{"formula": "SiAsPo3", "sg": "R-3", "xc": "r²SCAN+rVV10", "mean Bader effective charge Q_B of Si [e]": 0.31, "mean Bader effective charge Q_B of As [e]": 0.06, "mean Bader effective charge Q_B of Po [e]": -0.12}
{"formula": "Sr2Pd", "sg": "Pnma", "xc": "r2SCAN", "mean Bader effective charge Q_B of Sr [e]": 1.14, "mean Bader effective charge Q_B of Pd [e]": -2.29}
{"formula": "Ra2ScUO6", "sg": "Fm-3m", "xc": "r²SCAN+U", "mean Bader effective charge Q_B of Ra [e]": 1.61, "mean Bader effective charge Q_B of Sc [e]": 2.11, "mean Bader effective charge Q_B of U [e]": 2.74, "mean Bader effective charge Q_B of O [e]": -1.34}
{"formula": "NaMn2AcF8", "sg": "I-4", "xc": "r²SCAN+U", "mean Bader effective charge Q_B of Na [e]": 0.92, "mean Bader effective charge Q_B of Mn [e]": 1.64, "mean Bader effective charge Q_B of Ac [e]": 2.48, "mean Bader effective charge Q_B of F [e]": -0.84}
{"formula": "Ba2Ag4In3Ga", "sg": "P-4m2", "xc": "r2SCAN", "mean Bader effective charge Q_B of Ba [e]": 1.29, "mean Bader effective charge Q_B of Ag [e]": -0.62, "mean Bader effective charge Q_B of In [e]": 0.01, "mean Bader effective charge Q_B of Ga [e]": -0.13}
{"formula": "CaCu3S3", "sg": "R-3", "xc": "r2SCAN", "mean Bader effective charge Q_B of Ca [e]": 1.48, "mean Bader effective charge Q_B of Cu [e]": 0.54, "mean Bader effective charge Q_B of S [e]": -1.03}
{"formula": "UNi5Si3", "sg": "Pnma", "xc": "r2SCAN", "mean Bader effective charge Q_B of U [e]": 1.57, "mean Bader effective charge Q_B of Ni [e]": -0.40, "mean Bader effective charge Q_B of Si [e]": 0.14}
{"formula": "NaErCl4", "sg": "P2/c", "xc": "r²SCAN+rVV10", "mean Bader effective charge Q_B of Na [e]": 0.89, "mean Bader effective charge Q_B of Er [e]": 2.13, "mean Bader effective charge Q_B of Cl [e]": -0.76}
{"formula": "Sc4BiSe2", "sg": "Cmcm", "xc": "r2SCAN", "mean Bader effective charge Q_B of Sc [e]": 1.32, "mean Bader effective charge Q_B of Bi [e]": -1.84, "mean Bader effective charge Q_B of Se [e]": -1.73}
{"formula": "Ba8PtAu4", "sg": "R-3m", "xc": "r2SCAN", "mean Bader effective charge Q_B of Ba [e]": 0.95, "mean Bader effective charge Q_B of Pt [e]": -1.78, "mean Bader effective charge Q_B of Au [e]": -1.45}
{"formula": "RbYHgCl6", "sg": "P-31c", "xc": "r²SCAN+rVV10", "mean Bader effective charge Q_B of Rb [e]": 0.89, "mean Bader effective charge Q_B of Y [e]": 2.19, "mean Bader effective charge Q_B of Hg [e]": 0.98, "mean Bader effective charge Q_B of Cl [e]": -0.68}
{"formula": "Cs2CeAcS4", "sg": "P2/m", "xc": "r²SCAN+rVV10", "mean Bader effective charge Q_B of Cs [e]": 0.79, "mean Bader effective charge Q_B of Ce [e]": 1.90, "mean Bader effective charge Q_B of Ac [e]": 2.06, "mean Bader effective charge Q_B of S [e]": -1.38}
{"formula": "Hf5In3", "sg": "P4/mmm", "xc": "r2SCAN", "mean Bader effective charge Q_B of Hf [e]": 0.58, "mean Bader effective charge Q_B of In [e]": -0.84}
{"formula": "LaCu9Ag2", "sg": "R-3m", "xc": "r2SCAN", "mean Bader effective charge Q_B of La [e]": 1.47, "mean Bader effective charge Q_B of Cu [e]": -0.15, "mean Bader effective charge Q_B of Ag [e]": -0.08}
{"formula": "CoGe2F6", "sg": "C2/c", "xc": "r²SCAN+U", "mean Bader effective charge Q_B of Co [e]": 1.56, "mean Bader effective charge Q_B of Ge [e]": 1.54, "mean Bader effective charge Q_B of F [e]": -0.77}
{"formula": "Na3Ac2UTe6", "sg": "C2/m", "xc": "r²SCAN+rVV10", "mean Bader effective charge Q_B of Na [e]": 0.86, "mean Bader effective charge Q_B of Ac [e]": 1.90, "mean Bader effective charge Q_B of U [e]": 1.73, "mean Bader effective charge Q_B of Te [e]": -1.35}